Simulation summary

zinc-blende InP [F-43m], interstitial Ar; r2SCAN+rVV10; nearest-neighbour distance dNN of Ar (neighbour: In), charge 0 2.73 angstrom